magnesia [Fm3̄m, No. 225], Mg vacancy defect, charge -1, spin 1/2, about C4v symmetry, nucleus: Mg with 6 O at 2.02 to 2.15 Å, 2.15 Å from the atom with the most spin, mean of 4 alike
functional: PBEsol on HSE06 geometries
remark: HSE06, which gave the structure, may spread the hole too far; the isotropic part lacks core polarization
²⁵Mg isotropic hyperfine coupling constant: 1.79 MHz
anisotropic ²⁵Mg hyperfine coupling constant b (A∥ = a + 2b): -0.11 MHz

4H-silicon carbide, Si-site Mg, 4H polytype, charge 0, spin 1, on the quasi-cubic site of Si, about Cs symmetry, nucleus: Mg with 4 C at 2.06 to 2.15 Å, part of the defect, 2.15 Å from the atom with the most spin
functional: r²SCAN on HSE06 geometries
remark: the isotropic part lacks core polarization
²⁵Mg isotropic hyperfine coupling constant: 5.10 MHz
anisotropic ²⁵Mg hyperfine coupling constant b (A∥ = a + 2b): 1.55 MHz

α-quartz silicon dioxide, H interstitial defect neighboring Si-site Mg, charge 0, spin 1/2, about C1 symmetry, nucleus: Mg with 4 O at 1.80 to 1.99 Å, part of the defect, 1.89 Å from the atom with the most spin
functional: r²SCAN on HSE06 geometries
remark: the isotropic part lacks core polarization
²⁵Mg isotropic hyperfine coupling constant: 4.12 MHz
anisotropic ²⁵Mg hyperfine coupling constant b (A∥ = a + 2b): 0.13 MHz